formula  symmetry  case  theory  net spin moment [μB per atom]
Co4Cu  I4/m  -  PBEsol  1.28
DyAl3  Pm-3m  (111) face, 4.9 Å thin film  r2SCAN  1.28